First-principles data

| formula | symmetry | theory | absorption of a small sphere in water (400 to 700 nm) [μm²/μm³] | absorption of a small sphere in water (700 to 1350 nm) [μm²/μm³] |
|---|---|---|---|---|
| orthorhombic InNi5Y12 | Immm | r²SCAN | 18 | 5.2 |
| Sc2IrGa | P4/mmm | r²SCAN | 16 | 4.0 |
| tetragonal AlBa2Ga3In4 | P-4m2 | r²SCAN | 11 | 4.8 |
| NbPdPt6 | Fmmm | r²SCAN | 10 | 2.6 |